Crystal; Space group; System; Functional; Remark; E_form [eV atom⁻¹]; experiment
BiVS₂Se₂; Pm, monoclinic; -; vdW-DF-C09; doubtful: it includes the strain energy of another functional's geometry; -0.56; -
TaVN₂; Amm2, orthorhombic; -; GGA-PBE; -; -1.13; -
Ga₆Se₃Te₂S; -; freestanding sheet; PW91; doubtful: it includes the strain energy of another functional's geometry; -0.52; -
CoAl5; P2/m; -; PET-OMat-S (machine-learned potential); -; -0.12; -
TaWCN; Cm; -; GGA-PBEsol; -; -0.71; -
ilmenite-type NaNbO₃; R-3, rhombohedral; -; GGA-PBE; doubtful: it includes the strain energy of another functional's geometry; -2.58; NaNbO3 (Pbcm): formation enthalpy = -1315.9 kJ/mol (298 K)
ZrTaNbMo₃C₆; Pm, monoclinic; -; GGA-PBEsol; -; -0.34; -
WMo₂Si₆; C222, orthorhombic; -; r²SCAN; -; -0.38; -
TaTiS₂Se₂; C2/m, monoclinic; freestanding sheet, 1 ML; PBE+D3(BJ); -; -1.03; -
Pt₄Ni₄Ge₃Si₅; Pm, monoclinic; -; r²SCAN; -; -0.49; -
ZrTiSi2; Pmn21; -; AM05; doubtful: it includes the strain energy of another functional's geometry; -0.94; -
Ca₂N; R-3m, rhombohedral; -; DFT-LDA; doubtful: it includes the strain energy of another functional's geometry; -1.02; -